Simulation summary

## double perovskite strontium aluminum tantalate (Fm-3m)
DFT (r2SCAN) results
rms displacement along one axis at 298 K (Sr): 0.077 Å
rms displacement along one axis at 298 K (Al): 0.056 Å
rms displacement along one axis at 298 K (Ta): 0.049 Å
rms displacement along one axis at 298 K (O): 0.082 Å

## NaTbSe2 (R-3m)
r²SCAN+rVV10 results
rms displacement along one axis at 298 K (Na): 0.135 Å
rms displacement along one axis at 298 K (Tb): 0.091 Å
rms displacement along one axis at 298 K (Se): 0.093 Å

## ordered AuSe0.5S0.5 (Cm)
r²SCAN+rVV10 results
rms displacement along one axis at 298 K (Au): 0.123 Å
rms displacement along one axis at 298 K (Se): 0.117 Å
rms displacement along one axis at 298 K (S): 0.118 Å

## LiNdGeO4 (Pbcn)
DFT (r2SCAN) results
rms displacement along one axis at 298 K (Li): 0.109 Å
rms displacement along one axis at 298 K (Nd): 0.065 Å
rms displacement along one axis at 298 K (Ge): 0.062 Å
rms displacement along one axis at 298 K (O): 0.082 Å

## Na2TiSi4O11·2H2O (P4212)
DFT (r2SCAN) results
rms displacement along one axis at 298 K (Na): 0.130 Å
rms displacement along one axis at 298 K (Ti): 0.082 Å
rms displacement along one axis at 298 K (H): 0.207 Å
rms displacement along one axis at 298 K (Si): 0.088 Å
rms displacement along one axis at 298 K (O): 0.146 Å

## sodium manganese arsenide (NaMnAs) (P4/nmm)
DFT (r2SCAN) results
rms displacement along one axis at 298 K (Na): 0.136 Å
rms displacement along one axis at 298 K (Mn): 0.095 Å
rms displacement along one axis at 298 K (As): 0.093 Å

## Na4NpO5 (I4/m)
DFT (r2SCAN) results
rms displacement along one axis at 298 K (Na): 0.110 Å
rms displacement along one axis at 298 K (Np): 0.066 Å
rms displacement along one axis at 298 K (O): 0.088 Å

## NaSn2Cl5 (Pnnm)
r²SCAN+rVV10 results
rms displacement along one axis at 298 K (Na): 0.176 Å
rms displacement along one axis at 298 K (Sn): 0.150 Å
rms displacement along one axis at 298 K (Cl): 0.161 Å

## α-strontium cyanamide
DFT (r2SCAN) results
rms displacement along one axis at 298 K (Sr): 0.106 Å
rms displacement along one axis at 298 K (C): 0.104 Å
rms displacement along one axis at 298 K (N): 0.120 Å

## CaZnOS (Pnma)
DFT (r2SCAN) results
rms displacement along one axis at 298 K (Ca): 0.091 Å
rms displacement along one axis at 298 K (Zn): 0.093 Å
rms displacement along one axis at 298 K (O): 0.089 Å
rms displacement along one axis at 298 K (S): 0.088 Å

## CsK2Yb(PO4)2 (P-3m1)
DFT (r2SCAN) results
rms displacement along one axis at 298 K (Cs): 0.126 Å
rms displacement along one axis at 298 K (K): 0.130 Å
rms displacement along one axis at 298 K (Yb): 0.076 Å
rms displacement along one axis at 298 K (P): 0.076 Å
rms displacement along one axis at 298 K (O): 0.128 Å

## Co2O(PO4) (C2/c)
r²SCAN+U results
rms displacement along one axis at 298 K (Co): 0.071 Å
rms displacement along one axis at 298 K (P): 0.059 Å
rms displacement along one axis at 298 K (O): 0.084 Å

## Cd4Be3Si3O12Te (P-43n)
DFT (r2SCAN) results
rms displacement along one axis at 298 K (Cd): 0.096 Å
rms displacement along one axis at 298 K (Be): 0.080 Å
rms displacement along one axis at 298 K (Si): 0.068 Å
rms displacement along one axis at 298 K (O): 0.090 Å
rms displacement along one axis at 298 K (Te): 0.100 Å

## Li8SiO6 (octalithium silicate) (P6_3cm)
DFT (r2SCAN) results
rms displacement along one axis at 298 K (Li): 0.100 Å
rms displacement along one axis at 298 K (Si): 0.063 Å
rms displacement along one axis at 298 K (O): 0.078 Å

## Li3Ca2USe6 (C2/m)
DFT (r2SCAN) results
rms displacement along one axis at 298 K (Li): 0.204 Å
rms displacement along one axis at 298 K (Ca): 0.110 Å
rms displacement along one axis at 298 K (U): 0.089 Å
rms displacement along one axis at 298 K (Se): 0.106 Å

## SrLaMnTaO6 (Pc)
r²SCAN+U results
rms displacement along one axis at 298 K (Sr): 0.084 Å
rms displacement along one axis at 298 K (La): 0.079 Å
rms displacement along one axis at 298 K (Mn): 0.075 Å
rms displacement along one axis at 298 K (Ta): 0.060 Å
rms displacement along one axis at 298 K (O): 0.089 Å

## CeSiBO5 (P3_1)
r²SCAN+U results
rms displacement along one axis at 298 K (Ce): 0.068 Å
rms displacement along one axis at 298 K (Si): 0.061 Å
rms displacement along one axis at 298 K (B): 0.067 Å
rms displacement along one axis at 298 K (O): 0.083 Å

## Ga2CrSbO8 (Cmmm)
r²SCAN+U results
rms displacement along one axis at 298 K (Ga): 0.063 Å
rms displacement along one axis at 298 K (Cr): 0.058 Å
rms displacement along one axis at 298 K (Sb): 0.054 Å
rms displacement along one axis at 298 K (O): 0.069 Å

## KInBr4 (potassium tetrabromoindate) (Pnna)
r²SCAN+rVV10 results
rms displacement along one axis at 298 K (K): 0.192 Å
rms displacement along one axis at 298 K (In): 0.173 Å
rms displacement along one axis at 298 K (Br): 0.206 Å

## luzonite Ga0.75Al0.25As (P-43m)
DFT (r2SCAN) results
rms displacement along one axis at 298 K (Ga): 0.092 Å
rms displacement along one axis at 298 K (Al): 0.090 Å
rms displacement along one axis at 298 K (As): 0.084 Å

## CsAl(NH2)4 (P4/n)
r²SCAN+rVV10 results
rms displacement along one axis at 298 K (Cs): 0.158 Å
rms displacement along one axis at 298 K (Al): 0.123 Å
rms displacement along one axis at 298 K (N): 0.166 Å
rms displacement along one axis at 298 K (H): 0.205 Å

## Y2Co(SO4)2(TeO3)2 (P-1)
r²SCAN+U results
rms displacement along one axis at 298 K (Y): 0.083 Å
rms displacement along one axis at 298 K (Co): 0.085 Å
rms displacement along one axis at 298 K (Te): 0.086 Å
rms displacement along one axis at 298 K (S): 0.087 Å
rms displacement along one axis at 298 K (O): 0.112 Å

## neodymium copper oxide (Nd4Cu2O7) (C2/m)
DFT (r2SCAN) results
rms displacement along one axis at 298 K (Nd): 0.072 Å
rms displacement along one axis at 298 K (Cu): 0.097 Å
rms displacement along one axis at 298 K (O): 0.092 Å

## Ga4BiAs3 (P-43m)
r²SCAN+rVV10 results
rms displacement along one axis at 298 K (Ga): 0.100 Å
rms displacement along one axis at 298 K (Bi): 0.095 Å
rms displacement along one axis at 298 K (As): 0.091 Å

## sodium holmium chloride (Na3HoCl6) (P2_1/c)
r²SCAN+rVV10 results
rms displacement along one axis at 298 K (Na): 0.188 Å
rms displacement along one axis at 298 K (Ho): 0.123 Å
rms displacement along one axis at 298 K (Cl): 0.165 Å

## CaMnSn intermetallic (P4/nmm)
DFT (r2SCAN) results
rms displacement along one axis at 298 K (Ca): 0.104 Å
rms displacement along one axis at 298 K (Mn): 0.101 Å
rms displacement along one axis at 298 K (Sn): 0.094 Å

## copper tungsten telluride (Cu2WTe4) (P-42m)
r²SCAN+rVV10 results
rms displacement along one axis at 298 K (Cu): 0.126 Å
rms displacement along one axis at 298 K (W): 0.098 Å
rms displacement along one axis at 298 K (Te): 0.123 Å

## europium tin fluoride (EuSnF7) (P2_1)
DFT (r2SCAN) results
rms displacement along one axis at 298 K (Eu): 0.077 Å
rms displacement along one axis at 298 K (Sn): 0.077 Å
rms displacement along one axis at 298 K (F): 0.140 Å

## Cu2FeSnS4 (copper iron tin sulfide) (P-42m)
DFT (r2SCAN) results
rms displacement along one axis at 298 K (Cu): 0.123 Å
rms displacement along one axis at 298 K (Fe): 0.101 Å
rms displacement along one axis at 298 K (Sn): 0.093 Å
rms displacement along one axis at 298 K (S): 0.097 Å

## Ga2P3O9F3 (P6_3/m)
DFT (r2SCAN) results
rms displacement along one axis at 298 K (Ga): 0.088 Å
rms displacement along one axis at 298 K (P): 0.079 Å
rms displacement along one axis at 298 K (O): 0.109 Å
rms displacement along one axis at 298 K (F): 0.128 Å

## barium bismuth oxide (Ba5Bi2O2) (P4/mmm)
r²SCAN+rVV10 results
rms displacement along one axis at 298 K (Ba): 0.133 Å
rms displacement along one axis at 298 K (Bi): 0.119 Å
rms displacement along one axis at 298 K (O): 0.119 Å

## beryllium zinc tin arsenide (BeZnSn2As4) (I-4)
DFT (r2SCAN) results
rms displacement along one axis at 298 K (Be): 0.103 Å
rms displacement along one axis at 298 K (Zn): 0.105 Å
rms displacement along one axis at 298 K (Sn): 0.092 Å
rms displacement along one axis at 298 K (As): 0.090 Å